orthorhombic Sn3MgO4 (No. 38)
functional: rVV10
ΔHf: -1.68 eV/atom

tetragonal ordered Zn0.5Hg0.5S (No. 122)
functional: Stillinger-Weber (force field)
V/N: 22.3 Å³ per atom

trigonal Mg2Hg2Se3Te (No. 156), (0001)-plane biaxial strain: +2%, cell clamped out of plane
functional: SevenNet-l3i5+D3(BJ) (machine-learned potential)
strain energy per atom: 7.042 meV atom⁻¹
average in-plane stress (tensile positive): 1.840 GPa

ZrRhPdAu (Pmmm)
functional: DFT-LDA
ΔHf: -0.77 eV/atom